tantalum disilicide in P6_222, No. 180, Si-rich by 0.2 at.% by r2SCAN + transition-state theory with r2SCAN vibrations (remark: this method missed its lab check on diffusion in compounds; a lower path may exist) -> in-plane (basal) diffusion activation energy Q of Si at 300 °C (net atomic transport, not tracer) 3.50 eV, log10[D_Si (cm² s⁻¹)] for net mass transport, not tracer diffusion, at 100 °C, ⊥ c -47.8, log10[D_Si (cm² s⁻¹)] for net mass transport, not tracer diffusion, at 300 °C, ⊥ c -31.3, log10[D_Si (cm² s⁻¹)] for net mass transport, not tracer diffusion, at 400 °C, ⊥ c -26.7, D0 of Si for net transport (not tracer), ⟂ c 0.3 cm²/s, activation volume of the non-tracer, net-transport diffusivity of Si within the ab plane 1.39 atomic volumes
scandium monosilicide in Cmcm, No. 63, stoichiometric compound by PBEsol + transition-state theory with r2SCAN vibrations (remark: the same calculation in r2SCAN missed its lab check on diffusion in compounds; a lower path may exist) -> diffusion activation energy Q of Si in the c direction at 300 °C (net atomic transport, not tracer) 2.86 eV, log10 of the mass-transport (non-tracer) diffusion coefficient of Si along the c axis in cm²/s at 100 °C -39.8, log10 of the mass-transport (non-tracer) diffusion coefficient of Si along the c axis in cm²/s at 300 °C -26.4, log10 of the mass-transport (non-tracer) diffusion coefficient of Si along the c axis in cm²/s at 400 °C -22.6
titanium disilicide in Cmcm, No. 63, stoichiometric compound by r2SCAN + transition-state theory with r2SCAN vibrations (remark: this method missed its lab check on diffusion in compounds; leaves out a mechanism that could be faster; a lower path may exist) -> diffusion activation energy Q of Si in the c direction at 300 °C (net atomic transport, not tracer) 1.18 eV, log10 of the mass-transport (non-tracer) diffusion coefficient of Si along the c axis in cm²/s at 100 °C -18.4, log10 of the mass-transport (non-tracer) diffusion coefficient of Si along the c axis in cm²/s at 300 °C -12.9, log10 of the mass-transport (non-tracer) diffusion coefficient of Si along the c axis in cm²/s at 400 °C -11.3, pre-exponential factor of the net-transport (non-tracer) diffusion coefficient of Si along the c axis 0.003 cm²/s, activation volume ΔV* of the net-transport diffusion coefficient of Si along c (not the tracer coefficient) 0.81 atomic volumes
yttrium monosilicide in Cmcm, No. 63, stoichiometric compound by PBEsol + transition-state theory with r2SCAN vibrations (remark: the same calculation in r2SCAN missed its lab check on diffusion in compounds; a lower path may exist) -> activation energy for net-transport (not tracer) diffusion of Si along the b axis at 300 °C 4.16 eV, log₁₀(Db / cm² s⁻¹) for net Si transport at 100 °C (non-tracer) -56.0, log₁₀(Db / cm² s⁻¹) for net Si transport at 300 °C (non-tracer) -36.3, log₁₀(Db / cm² s⁻¹) for net Si transport at 400 °C (non-tracer) -30.9
NbSi2 in P6222, stoichiometric crystal by r2SCAN + transition-state theory with r2SCAN vibrations (remark: this method missed its lab check on diffusion in compounds; a lower path may exist) -> diffusion activation energy Q of Si in the c direction at 300 °C (net atomic transport, not tracer) 3.27 eV, log10 of the mass-transport (non-tracer) diffusion coefficient of Si along the c axis in cm²/s at 100 °C -45.2, log10 of the mass-transport (non-tracer) diffusion coefficient of Si along the c axis in cm²/s at 300 °C -29.8, log10 of the mass-transport (non-tracer) diffusion coefficient of Si along the c axis in cm²/s at 400 °C -25.5, pre-exponential factor of the net-transport (non-tracer) diffusion coefficient of Si along the c axis 0.09 cm²/s, activation volume ΔV* of the net-transport diffusion coefficient of Si along c (not the tracer coefficient) 1.00 atomic volumes
IrSi in Pnma, 0.2 at.% excess Ir by RPBE + transition-state theory with r2SCAN vibrations (remark: the same calculation in r2SCAN missed its lab check on diffusion in compounds; the perfect crystal would probably distort at 0 K; the crystal distorts easily, so it may depend on the cell; may not be converged with the cell's size; a lower path may exist) -> activation energy for net-transport (not tracer) diffusion of Si along the b axis at 300 °C 1.07 eV, log₁₀(Db / cm² s⁻¹) for net Si transport at 100 °C (non-tracer) -20.8, log₁₀(Db / cm² s⁻¹) for net Si transport at 300 °C (non-tracer) -15.7, log₁₀(Db / cm² s⁻¹) for net Si transport at 400 °C (non-tracer) -14.3
zirconium disilicide in Cmcm, No. 63, Si-rich by 0.2 at.% by r2SCAN + transition-state theory with r2SCAN vibrations (remark: this method missed its lab check on diffusion in compounds; a lower path may exist) -> Arrhenius activation energy of the a-axis net-transport diffusion coefficient (not the tracer one) of Si at 300 °C 3.02 eV, log10 D_Si (cm²/s) at 100 °C, ∥ a, net transport, not tracer -40.3, log10 D_Si (cm²/s) at 300 °C, ∥ a, net transport, not tracer -26.0, log10 D_Si (cm²/s) at 400 °C, ∥ a, net transport, not tracer -22.1, pre-exponential term D0 of Si diffusion along [100] (net transport, not tracer) 3 cm²/s, activation volume for net-transport (non-tracer) diffusion of Si along the a axis 1.21 atomic volumes
hafnium monosilicide in Pnma, No. 62, Hf-rich by 0.2 at.% by PBEsol + transition-state theory with r2SCAN vibrations (remark: the same calculation in r2SCAN missed its lab check on diffusion in compounds; a lower path may exist) -> diffusion activation energy Q of Si in the c direction at 300 °C (net atomic transport, not tracer) 3.54 eV, log10 of the mass-transport (non-tracer) diffusion coefficient of Si along the c axis in cm²/s at 100 °C -50.6, log10 of the mass-transport (non-tracer) diffusion coefficient of Si along the c axis in cm²/s at 300 °C -33.9, log10 of the mass-transport (non-tracer) diffusion coefficient of Si along the c axis in cm²/s at 400 °C -29.3
palladium monosilicide in Pnma, No. 62, Si-rich by 0.2 at.% by r2SCAN + transition-state theory with r2SCAN vibrations (remark: this method missed its lab check on diffusion in compounds; a lower path may exist) -> Arrhenius activation energy of the a-axis net-transport diffusion coefficient (not the tracer one) of Si at 300 °C 2.55 eV, log10 D_Si (cm²/s) at 100 °C, ∥ a, net transport, not tracer -33.3, log10 D_Si (cm²/s) at 300 °C, ∥ a, net transport, not tracer -22.4, log10 D_Si (cm²/s) at 400 °C, ∥ a, net transport, not tracer -19.0, pre-exponential term D0 of Si diffusion along [100] (net transport, not tracer) 1 cm²/s, activation volume for net-transport (non-tracer) diffusion of Si along the a axis 1.02 atomic volumes
vanadium disilicide in P6_222, No. 180, stoichiometric compound by r2SCAN + transition-state theory with r2SCAN vibrations (remark: this method missed its lab check on diffusion in compounds; leaves out a mechanism that could be faster; a lower path may exist) -> in-plane (basal) diffusion activation energy Q of Si at 300 °C (net atomic transport, not tracer) 2.78 eV, log10[D_Si (cm² s⁻¹)] for net mass transport, not tracer diffusion, at 100 °C, ⊥ c -38.9, log10[D_Si (cm² s⁻¹)] for net mass transport, not tracer diffusion, at 300 °C, ⊥ c -25.8, log10[D_Si (cm² s⁻¹)] for net mass transport, not tracer diffusion, at 400 °C, ⊥ c -22.2, D0 of Si for net transport (not tracer), ⟂ c 0.04 cm²/s, activation volume of the non-tracer, net-transport diffusivity of Si within the ab plane 1.13 atomic volumes
ZrSi in Cmcm, 0.2 at.% excess Zr by r2SCAN + transition-state theory with r2SCAN vibrations (remark: this method missed its lab check on diffusion in compounds; a lower path may exist) -> activation energy for net-transport (not tracer) diffusion of Si along the b axis at 300 °C 4.47 eV, log₁₀(Db / cm² s⁻¹) for net Si transport at 100 °C (non-tracer) -62.4, log₁₀(Db / cm² s⁻¹) for net Si transport at 300 °C (non-tracer) -41.3, log₁₀(Db / cm² s⁻¹) for net Si transport at 400 °C (non-tracer) -35.4, frequency factor D0 of the silicon net-transport diffusivity (not the tracer value), b-axis direction 0.01 cm²/s, activation volume for net-transport (non-tracer) diffusion of Si along the b axis 0.78 atomic volumes
pentatungsten trisilicide in I4/mcm, No. 140, W-rich by 0.2 at.% by PBEsol + transition-state theory with r2SCAN vibrations (remark: the same calculation in r2SCAN missed its lab check on diffusion in compounds; leaves out a mechanism that could be faster; a lower path may exist) -> in-plane (basal) diffusion activation energy Q of Si at 300 °C (net atomic transport, not tracer) 5.81 eV, log10[D_Si (cm² s⁻¹)] for net mass transport, not tracer diffusion, at 100 °C, ⊥ c -81.1, log10[D_Si (cm² s⁻¹)] for net mass transport, not tracer diffusion, at 300 °C, ⊥ c -53.7, log10[D_Si (cm² s⁻¹)] for net mass transport, not tracer diffusion, at 400 °C, ⊥ c -46.1